| crystal | space group | functional | result |
|---|---|---|---|
| Ir8Zn | I4/mmm | r2SCAN | heat of formation 0.0 eV per atom |
| FeO6RbTe | P312, No. 149 | r2SCAN+U shifted to the HSE06 gap | theoretical E_onset − E_g 0.05 eV; photon energy at which the direct absorption coefficient reaches 10 μm⁻¹ 2.76 eV; optical absorption coefficient for vertical transitions at a wavelength of 589 nm 0.00 per μm; ideal solar cell efficiency for a 0.5 μm thick absorber with direct absorption only 8.0 % |
| Y2ScMg | Imm2 | r2SCAN | theoretical bandgap energy 0.0 eV |
| Cl6NpTi | C2/m, No. 12 | r2SCAN+U+rVV10 shifted to the HSE06 gap | b-axis refractive index at 589 nm 1.87; principal index of refraction at λ = 589 nm with vibration direction 34° from c 2.29; principal refractive index at 589 nm (51° from a) 2.77 |
| Cs2NiO2 | I4/mmm, No. 139 | r2SCAN+U+rVV10 | avg. Bader charge (Cs) 0.82 e; avg. Bader charge (Ni) 0.74 e; avg. Bader charge (O) -1.19 e |
| O8RbTlW2 | P-3m1, No. 164 | r2SCAN shifted to the HSE06 gap | photon energy at which the direct absorption coefficient reaches 1 μm⁻¹ 5.07 eV; theoretical E_onset − E_g 0.23 eV; photon energy at which the direct absorption coefficient reaches 10 μm⁻¹ 5.64 eV; optical absorption coefficient for vertical transitions at a wavelength of 589 nm 0.00 per μm; ideal solar cell efficiency for a 0.5 μm thick absorber with direct absorption only 0.0 % |
| AlMnRuW | F-43m, No. 216 | r2SCAN | volume 13 A^3/atom |
| Br4Cs3I3Pb2 | Immm, No. 71 | r2SCAN+rVV10 | hole effective mass along b 0.19 mₑ; hole effective mass along the a axis 0.23 mₑ |